Simulation summary

Al2Ta3N [No. 213]; r2SCAN; Al quadrupolar coupling magnitude: 3.55 MHz; highest Al NQR frequency: 1.06 MHz; EFG tensor eigenvalue Vzz for N: -0.69 ×10²¹ V/m²; nitrogen electric field gradient (EFG) asymmetry parameter: 0.00; N quadrupolar coupling magnitude: 0.339 MHz; highest N NQR frequency: 0.254 MHz
InPt5Pd2 [No. 55]; r2SCAN; E_form: -0.24 eV atom⁻¹
PdCu2F8 [No. 12]; r²SCAN+rVV10; calculated energy band gap: 1.09 eV
SnMn2ZnO6 [No. 146]; r²SCAN+U; dE_g/dP: -18.4 meV/GPa; calculated ∂Eg/∂(ln V): 3.13 eV; calculated rate of change of the minimum vertical gap with the natural logarithm of volume: 3.28 eV; logarithmic derivative of the magnetic moment with respect to volume: 0.18; bulk modulus −V(∂P/∂V): 170 GPa
Li2ScSbSe4 [P2/m]; r2SCAN; effective mass of holes at 10° to the c-axis: 0.15 mₑ; hole effective mass mh* at 10° from the (100) normal: 0.65 mₑ; m*h,b: 0.68 mₑ
Bi2Y6SbTe3 [No. 12]; r²SCAN+rVV10; resistivity–mean free path product along the worst axis: 24.3 ×10⁻¹⁶ Ω m²
Sn3Ru2Y3 [No. 12]; r2SCAN; calculated band gap in the presence of spin-orbit coupling: 0.00 eV
BiSn4Sr3 [No. 140]; r2SCAN; total DOS at the Fermi energy calculated with SOC: 0.49 per eV per atom
Nb4Pb3O13 [No. 160]; r2SCAN; mean Bader effective charge QB of Pb: 1.41 e; mean Bader effective charge QB of Nb: 2.89 e; mean Bader effective charge QB of O: -1.22 e
Ni8MnY3 [No. 160]; r2SCAN; electronic DOS at the Fermi energy: 0.57 per eV per atom
SnAlPt2Ba [No. 11]; r2SCAN; resistivity–mean free path product along the worst axis: 24.4 ×10⁻¹⁶ Ω m²
RuLuCa2O6 [No. 14]; r2SCAN; E_form: -2.74 eV atom⁻¹
AgNaKCl3 [No. 11]; HSE06; calculated energy band gap: 3.91 eV
Sn2Cd2K3Cs [No. 6]; r²SCAN shifted to the HSE06 gap; n(0): 3.31; ion-clamped dielectric constant: 11.0; index of refraction at 589 nm: 3.81; birefringence Δn at long wavelengths: 0.809; birefringence Δn at 589 nm: 1.572; E_onset (direct absorption, α = 1/μm): 0.76 eV
Mn5Si4O14 [No. 2]; HSE06; largest unsigned sphere-projected magnetic moment among manganese sites: 4.15 Bohr magnetons
Na5ICl4 [No. 87]; r²SCAN+rVV10; electron DOS mass mde: 0.37 mₑ; Nc at room temperature: 5.7e+18 per cm³; energy difference between the first and second conduction bands: 2.62 eV; hole effective mass: 5.9 mₑ; mh* (DOS): 11 mₑ; effective valence band density of states (300 K): 8.8e+20 per cm³
SnZnSm [No. 194]; r2SCAN; samarium 5d density of states at the Fermi energy per eV per samarium atom: 0.32; zinc 3d density of states at the Fermi energy per eV per zinc atom: 0.005; tin 5s density of states at the Fermi energy per eV per tin atom: 0.006; tin 5p density of states at the Fermi energy per eV per tin atom: 0.099
Pd6AgGa [P4/mmm]; r2SCAN; electronic DOS at the Fermi energy: 0.91 per eV per atom
Nd4S3Br6 [C2/c]; r²SCAN+rVV10 shifted to the HSE06 gap; index of refraction along b at a wavelength of 589 nm: 2.27; RI at 589 nm (along a): 2.32; refractive index n for 589 nm light polarised normal to (001): 2.36
AuRh8La3 [No. 166]; r2SCAN; resistivity–mean free path product along the worst axis: 33.3 ×10⁻¹⁶ Ω m²
Zn2Ni3Ba [No. 191]; r2SCAN; ε1 at 633 nm: -5.2; ε2 at 633 nm: 14
Y6Si5 [No. 72]; r2SCAN; imaginary part of the interband dielectric function at 0.5 eV: 29; imaginary part of the interband dielectric function at 0.75 eV: 27; imaginary part of the interband dielectric function at 1 eV: 24; imaginary part of the interband dielectric function at 1.25 eV: 19; imaginary part of the interband dielectric function at 1.5 eV: 19; imaginary part of the interband dielectric function at 2 eV: 18
Sr2PO4Cl [No. 57]; r2SCAN; electron DOS mass mde: 0.50 mₑ; Nc at room temperature: 8.9e+18 per cm³; energy difference between the first and second conduction bands: 0.70 eV; hole effective mass: 4.3 mₑ; mh* (DOS): 5.1 mₑ; effective valence band density of states (300 K): 2.9e+20 per cm³
Pd9Ca2Sr [No. 166]; r2SCAN; mean atoms-in-molecules (AIM) basin volume for Sr: 17.8 Å³; mean atoms-in-molecules (AIM) basin volume for Ca: 13.4 Å³; mean atoms-in-molecules (AIM) basin volume for Pd: 19.8 Å³